First-principles data

Calculations on an O atom (bonded to 1 In, 1 Ga and 1 Zn; to 2 In, 1 Ga and 1 Zn without the defect; 2.34 Å from the defect) at an O vacancy holding one H (charge +1; as H on metal; the missing O was bonded to 1 In, 1 Ga and 2 Zn; nearest metals Ga at 1.9 Å, In at 2.3 Å, Zn at 2.6 Å, Zn at 3.1 Å and In at 3.6 Å) in amorphous InGaZnO4 with HSE06 on r²SCAN geometries (remark: such values missed their lab check; a learned potential made the glass; includes a lasting rearrangement of the glass) yield an electric quadrupole coupling constant C_Q of the O-17 nucleus of 5.80 MHz.